Simulation summary

Within GFN1-xTB (tight binding), CSi3 in P-6m2 ((0001) in-plane biaxial strain of +2.25%) is found to have an electronic density of states near the Fermi level (within about 0.2 eV) of 0.055 states/eV per atom, a strain energy of 10.70 meV per atom and a mean biaxial stress (tension positive) of 4.689 GPa.

silver gallium ditelluride in R3m was studied in GGA-PBEsol, where its electronic density of states near the Fermi level (within about 0.2 eV) equals 0.253 states/eV per atom and its average Fermi velocity equals 3.607 10⁵ m/s.

Within vdW-DF-cx, CdSc4C2S in P-6m2 is found to have an electronic density of states near the Fermi level (within about 0.2 eV) of 0.615 states/eV per atom.

ZnGe in Cmc2_1 was studied in optB88-vdW (remark: doubtful), where its electronic density of states near the Fermi level (within about 0.2 eV) equals 0.335 states/eV per atom.

Within HSE06 hybrid DFT, platinum in R-3m is found to have an electronic density of states near the Fermi level (within about 0.2 eV) of 1.102 states/eV per atom and an average Fermi velocity of 5.821 10⁵ m/s.

W3Mo3SnGe in R3 was studied in r2SCAN meta-GGA, where its electronic density of states near the Fermi level (within about 0.2 eV) equals 0.469 states/eV per atom.

YZrTe in P4/nmm was studied in GGA-PBEsol, where its electronic density of states near the Fermi level (within about 0.2 eV) equals 0.538 states/eV per atom, its direction-averaged Drude plasma frequency equals 3.504 eV, its intraband plasma frequency ω_p (E ∥ ab) equals 3.995 eV, its intraband plasma frequency ω_p (E ∥ c) equals 2.216 eV, its directionally averaged resistivity–mean free path product equals 20.45 10⁻¹⁶ Ω m² and its in-plane ρ_0 × λ (⊥ c) equals 16.64 10⁻¹⁶ Ω m².

ScCuMnGe2 in I-4m2 was studied in PBEsol+SOC, where its electronic density of states near the Fermi level (within about 0.2 eV) equals 0.593 states/eV per atom, its largest local magnetic moment (spin contribution) equals 2.662 μB and its maximum magnitude of the site-projected orbital moment equals 0.010 μB.